DFT results

We ran DFT-PBE on a 2D form of WSSe and found that its mean in-plane Young's modulus of the sheet is 127.4 N/m.
We ran PET-MAD-S 1.6 (machine-learned potential) on a sheet of HfS2 and found that its mean in-plane Young's modulus of the sheet is 71.79 N/m.
We ran PBE+D3 on a 2D form of indium gallium telluride InGaTe2 and found that its mean in-plane Young's modulus of the sheet is 46.93 N/m.
When a 2D form of BiSbSe2Te is calculated with MACE-MPA-0+D3(BJ) (machine-learned potential), the mean in-plane Young's modulus of the sheet is 44.20 N/m.
We ran DFT-PBE on a 2D form of cadmium selenide and found that its mean in-plane Young's modulus of the sheet is 53.58 N/m.
When a 2D form of Al2SeS is calculated with PW91, the mean in-plane Young's modulus of the sheet is 73.87 N/m.
We ran PET-OMat-S (machine-learned potential) on a sheet of W2Se3Te and found that its mean in-plane Young's modulus of the sheet is 97.50 N/m.
We ran DFT-r2SCAN on a 2D form of platinum diselenide and found that its mean in-plane Young's modulus of the sheet is 75.60 N/m.
When a 2D form of lead(II) selenide is calculated with optB88-vdW, the mean in-plane Young's modulus of the sheet is 19.55 N/m.
When a 2D form of MoSTe is calculated with DFT-PBE, the mean in-plane Young's modulus of the sheet is 103.0 N/m.
We ran DFT-PBEsol on a 2D form of boron phosphide and found that its mean in-plane Young's modulus of the sheet is 136.2 N/m.
When a 2D form of platinum ditelluride is calculated with DFT-PBEsol, the mean in-plane Young's modulus of the sheet is 61.42 N/m.
When a 2D form of GeBi2Se2Te2 is calculated with r²SCAN+rVV10, the mean in-plane Young's modulus of the sheet is 78.36 N/m.
We ran PBE+D3(BJ) on a 2D form of indium monoselenide and found that its mean in-plane Young's modulus of the sheet is 48.11 N/m.
We ran LAK on a 2D form of zinc dichloride and found that its mean in-plane Young's modulus of the sheet is 32.63 N/m.
We ran MACE-MPA-0 (machine-learned potential) on a 2D form of GeSc2SeTe3 and found that its mean in-plane Young's modulus of the sheet is 88.29 N/m.